First-principles data

DFT-PBEsol predicts that W at the Nb position (WNb) (13-fold site) in a sheet of Nb₂Se (1 out of 16) has a calculated gap between filled and empty levels of 0.000 eV. DFT-r2SCAN gives a neutral Ta-on-Nb antisite (TaNb) (site 6 of 6) in Nb₆TaC₃N₄ in Cm (42-site supercell, all Δμ = 0 relative to the elemental phases) a defect formation energy of -0.06 eV. DFT-HSE06 gives Pd₁₂Ca in P6/mmm a density of states within about 0.4 eV of the Fermi level of 0.884 states/eV per atom. HSEsol+SOC predicts that a (101̄0) slab of Al₃IrTa₂ in P6₃/mmc (8.9 Å thick layer) has a work function of 4.07 eV. DFT-HSE06 gives a neutral F interstitial in K3NaMo2O8 in P-3m1 (42-atom cell, from the pure elements) a defect formation energy of -0.74 eV. DFT-HSE06 gives a (100) slab of In₂Ag₁₃ in P1̄ (9.9 Å thick layer) (remark: doubtful: it includes the strain energy of another functional's geometry) a surface energy of 0.92 J/m². DFT-r2SCAN predicts that a (001) slab of CaSe₂O₅ (calcium pyroselenite) in C2/c (10.7 Å thick layer) has an ionization potential of 6.79 eV. r2SCAN+D3(BJ) gives NbSn in Cmcm a volume of 20.3 Å³ per atom.